DFT results

* Heusler Pd₂HfAl [Fm3̄m]: r²SCAN B0 169 GPa
* LaIr2Si2 [I4/mmm]: GGA-PBE B0 148 GPa
* NaB₂F₇ [C2/c]: r²SCAN B0 11 GPa
* HgCdAl₄O₈ [F4̄3m]: r²SCAN B0 193 GPa